orthorhombic Y2Ir2Li (Immm)
functional: r²SCAN
density: 9.513 g/cc
mean nearest-neighbour distance: 2.722 Å
cell parameter a: 4.206 Å
lattice parameter b: 5.829 Å
lattice constant c: 8.105 Å
average distance from the Li site to its 4 nearest neighbors: 2.645 Å